Calculated properties

1. MoNbTa₂W₆ [Amm2]: WC (remark: doubtful: it includes the strain energy of another functional's geometry) energy relative to the composition-weighted average of TaW₃Mo and TaW₃Nb in their Fmm2 forms -16.31 meV/atom